DFT results

| compound | space group | method | static permittivity |
|---|---|---|---|
| ordered MgTe₀.₅S₀.₅ | R3m | r²SCAN and r²SCAN+rVV10 | 7.1 |
| Al6(BO3)5F3 | P63/m | r2SCAN | 6.3 |
| CrW₂Se₂S₄ | R3m | PBEsol+U | 26.9 |
| MgAl₂Te₂Se₂ | P1 | r²SCAN and r²SCAN+rVV10 | 8.1 |